Calculated properties

Within HSE06-D3(BJ)//r2SCAN+rVV10, the reaction O-H* + HfCl4 → O-HfCl3* + HCl at a full inhibitor layer of (dimethylamino)trimethylsilane (bound by SiMe3(NMe2) + H* → SiC3H9* + C2H7N; 3.1 per nm²), less one molecule per cell, on hydroxylated monoclinic HfO2(-111), with 2.3 terminal OH and 2.3 bridging OH per nm² (1.31 nm² cell) (remark: not checked against measurements; from a constrained structure, not a true saddle; the reference layer relaxed to a lower form) is found to have a transition-state energy relative to the separated reactants of -1.37 eV, an activation barrier from the adsorbed state of 1.44 eV and a shift of the transition-state energy by the inhibitor, inhibited less uninhibited surface, each at its best site of 1.29 eV.